Simulation summary

We ran r2SCAN+rVV10 on a free-standing (211) film of 5 cation layers cut from antipolar orthorhombic (Pbca) ZrO2 (indexed on a 10.1 × 5.3 × 5.1 Å cell, in-plane lattice relaxed, with areas as cut, bare) (remark: not checked against measurements; the k-mesh can miss a band edge) and found that its electron affinity (from the bulk band edge, mean of both faces) is 3.09 eV.

We ran HSE06 on r2SCAN+rVV10 geometries on a Pbcn Hf0.5Zr0.5O2 (100) slab in vacuum (6 cation layers) (indexed with a = 4.9 Å, b = 5.7 Å, c = 5.2 Å, alternating Hf/Zr layers, no adsorbates) (remark: not checked against measurements; the k-mesh can miss a band edge) and found that its electron affinity (from the bulk band edge, mean of both faces) is 2.38 eV.

When a free-standing (111) slab of monoclinic (P21/c) HfO2 with 5 cation layers (2 H2O(ads) per side per cell, cell area 49 Å²) is calculated with r2SCAN+rVV10 (remark: not checked against measurements; sensitive to the arrangement of H; the k-mesh can miss a band edge), the electron affinity (from the bulk band edge, mean of both faces) is 2.31 eV.